First-principles data

rutile vanadium(IV) oxide [#136] by r2SCAN => crystal density 4.72 g/cm^3, decomposition energy (negative if stable) 14 meV/atom, E_coh 6.08 eV atom⁻¹, electronic density of states at the Fermi level N(E_F) 0.43 per eV per atom; vs expt.: density = 4.65 g/cm³ (tetragonal, theoretical density); VO2 (P21/c): cohesive energy = 5.96 eV per atom (heats of formation)
tetragonal ThAsSe [#129] by r2SCAN => crystal density 8.74 g/cm^3, decomposition energy (negative if stable) 13 meV/atom, E_coh 5.42 eV atom⁻¹, electronic density of states at the Fermi level N(E_F) 0.32 per eV per atom
tetragonal chromium antimonate [#109] by r2SCAN => crystal density 6.08 g/cm^3, decomposition energy (negative if stable) -110 meV/atom, E_coh 4.83 eV atom⁻¹
tetragonal ErNi₂Ge₂ [#139] by r2SCAN => crystal density 9.13 g/cm^3, decomposition energy (negative if stable) -37 meV/atom, electronic density of states at the Fermi level N(E_F) 0.60 per eV per atom
tetragonal CuAlGeS₄ [#82] by r2SCAN+D4 => crystal density 3.45 g/cm^3, decomposition energy (negative if stable) -4 meV/atom; vs expt.: CuAlGeS4 (tetragonal): density = 3.4 g/cm³ (calculated from lattice parameters, X-ray)
monoclinic Rb₂BaOsO₆ [#12] by r2SCAN => crystal density 5.60 g/cm^3, decomposition energy (negative if stable) 4 meV/atom, E_coh 4.66 eV atom⁻¹
monoclinic molybdenum(IV) telluride [#11] by vdW-DF3-opt2 => crystal density 7.66 g/cm^3, decomposition energy (negative if stable) 13 meV/atom, electronic density of states at the Fermi level N(E_F) 0.32 per eV per atom; vs expt.: density = 7.67 g/cm³ (β, monoclinic)
caesium silver antimony bromide double perovskite [#225] by r2SCAN+rVV10 => crystal density 4.69 g/cm^3, decomposition energy (negative if stable) -4 meV/atom, E_coh 2.88 eV atom⁻¹
trigonal Ba₂AlSn₂F₁₁ [#145] by r2SCAN => crystal density 4.81 g/cm^3, decomposition energy (negative if stable) 48 meV/atom, E_coh 4.93 eV atom⁻¹
monoclinic indium digermanate by r2SCAN => crystal density 5.66 g/cm^3, decomposition energy (negative if stable) -5 meV/atom, E_coh 4.79 eV atom⁻¹
C14 Laves phase Li2Ca [P63/mmc] by vdW-DF-cx => crystal density 1.08 g/cm^3, decomposition energy (negative if stable) -19 meV/atom, electronic density of states at the Fermi level N(E_F) 0.68 per eV per atom
orthorhombic SrZn₅ [#62] by r2SCAN => crystal density 6.12 g/cm^3, decomposition energy (negative if stable) -28 meV/atom, E_coh 1.78 eV atom⁻¹, electronic density of states at the Fermi level N(E_F) 0.38 per eV per atom
cubic Fe₂₃C₆ [#225] by r2SCAN => crystal density 7.73 g/cm^3, decomposition energy (negative if stable) 103 meV/atom, E_coh 5.17 eV atom⁻¹, electronic density of states at the Fermi level N(E_F) 0.46 per eV per atom
Pr3SbTe2 [Immm] by r2SCAN+rVV10 => crystal density 6.76 g/cm^3, decomposition energy (negative if stable) -3 meV/atom, electronic density of states at the Fermi level N(E_F) 0.48 per eV per atom
MgGa2SnN4 [I-42m] by rev-vdW-DF2 => crystal density 5.48 g/cm^3, decomposition energy (negative if stable) 37 meV/atom
NdTeF [P4/nmm] by r2SCAN+rVV10 => crystal density 7.28 g/cm^3, decomposition energy (negative if stable) 35 meV/atom